First-principles data

Calculations on the surface reaction CH₂CHO* + O* ⟶ CH₂CO* + OH* on the Mo(110) slab with optB88-vdW//rev-vdW-DF2 (remark: not checked against measurements) yield a reaction energy (each species adsorbed separately) of 0.83 eV.
With r2SCAN+rVV10//rev-vdW-DF2, we obtain for the surface reaction CH₃OH* + F* ⟶ CH₃O* + HF* on the Ru(0001) slab (remark: not checked against measurements) a reaction energy (each species adsorbed separately) of 0.18 eV.
Calculations on the reaction OH* + BuSH → SBu* + H2O (BuSH = butanethiol) on TiN(111) capped by 1 ML O in the next-layer N positions, with one in three O bearing H (0.93 nm² cell) with r2SCAN+rVV10 (remark: not checked against measurements; the gaseous product is hardly bound there) yield a reaction energy (from the separated reactants to the adsorbed products) of 0.23 eV.
With optB88-vdW//rev-vdW-DF2, we obtain for C–N bond scission of adsorbed CN to C* and N* on Ir(211) (remark: not checked against measurements) a reaction energy (each species adsorbed separately) of -0.16 eV.
Calculations on the reaction OH* + tBuCOOH → O2CtBu* + H2O (tBuCOOH = pivalic acid) on amorphous SiO₂ surface bearing 4.1 OH groups per nm² (1.45 nm² cell) with r2SCAN+rVV10 (remark: not checked against measurements; one patch of a glass that a learned potential made; the slab has a lower form) yield a reaction energy (from the separated reactants to the adsorbed products) of -0.46 eV, a reaction energy (from the separated reactants to the separated products) of -0.14 eV and a desorption energy of the gaseous product of 0.33 eV.
With r2SCAN+rVV10//rev-vdW-DF2, we obtain for *BHOC(CF₃)(CHC(CF₃)(O)) dissociation to *hfac + *BH on Cu(111) (hfac: hexafluoroacetylacetonate) (remark: not checked against measurements) a reaction energy (each species adsorbed separately) of 0.94 eV.